Calculated properties

CrBr$_{2}$Cl (#1) by PBEsol+SOC → magnetization M 0.75 μB/atom
Ca$_{2}$Mn$_{4}$N$_{2}$AsP (#38) by DFT-PBEsol (remark: not the ground state) → magnetization M 0.42 μB/atom
Cr$_{2}$InGaO$_{6}$ (#6) by hybrid DFT (HSE06) → magnetization M 0.60 μB/atom
Fe$_{2}$NiPd (#65), lattice fixed to that of Fe$_{2}$PtPd by MS0 → magnetization M 1.80 μB/atom
KSmSe$_{2}$ (#166), at 0.5 gigapascals by SCAN+rVV10 → magnetization M 1.25 μB/atom
CuBrCl (#11), lattice fixed to that of AgBrCl by HSE06+D3(BJ) → magnetization M 0.33 μB/atom
HfV$_{2}$S$_{6}$ (#162) by DFT (LDA) → magnetization M 0.19 μB/atom
MnAgZnIn (#99) by DFT (r2SCAN) → magnetization M 0.89 μB/atom
Cu$_{2}$NiSiO$_{4}$ (#10), +0.8% [001] uniaxial strain by HLE17 → magnetization M 0.25 μB/atom
MnCoTe (F-43m), -3% uniaxial strain along [111] by DFT (LDA) → magnetization M 1.33 μB/atom
Co2Si (Fm-3m) by DFT-PBEsol (remark: doubtful) → magnetization M 0.17 μB/atom
RuNi$_{4}$ (#166) by HISS (remark: doubtful: the cell isn't fully relaxed) → magnetization M 1.00 μB/atom
L12 Fe$_{3}$Ga, ε$_{biax}$ = +2% in the (001) plane by r²SCAN+SOC → magnetization M 1.83 μB/atom
CuCl$_{3}$ (#12), -1.2% [001] uniaxial strain by HISS → magnetization M 0.00 μB/atom
Fe$_{2}$BiNbO$_{6}$ (#146) by TASK → magnetization M 0.80 μB/atom
Mn$_{3}$Pt (#166) by HISS (remark: doubtful: the cells may be in different spin or electronic states, so their differences needn't come from the stated change) → magnetization M 2.98 μB/atom